DFT results

amorphous SiO₂ with a surface OH density of 4.1 nm⁻², band of the Si-O stretch of OH bonded to Si (mixed with the bend of OH bonded to Si; motion of the slab's own bonds; the higher in wavenumber of 2 such; 2 modes per cell) at the reacting site before the step O-H* + (O)2MoCl3* → (O)3MoCl2* + HCl (earlier: MoCl5 binds at O-H and loses Cl as HCl, then the grafted group loses Cl as HCl to another O-H), 1.5 nm² supercell / r2SCAN+rVV10 (remark: not checked against measurements; one small patch, and a learned potential made the glass; noisy force constants) / IIR per cell (E ⊥ surface) 15 km/mol